iron gallium nitride (Fe$_{6}$Ga$_{2}$N) (#225) / r2SCAN meta-GGA / magnetization M 0.00 μ_B/atom
magnesium zinc oxide (Mg$_{4}$Zn$_{3}$O$_{7}$) (#12) / HSE06 hybrid DFT / n-type Fermi surface complexity factor N$_{v}$*K* from HSE06 1 / smallest principal electron effective mass (HSE06) 0.31 m₀ / largest principal electron effective mass (HSE06) 0.32 m₀ / assured HSE06 conduction-band complexity factor 1 / assured electron DOS mass m$_{de}$ calculated with the HSE06 hybrid functional 0.31 m₀ / smallest vertical energy difference, up to 5 eV, between the electron band and the next band near the conduction band edge in HSE06 4.05 eV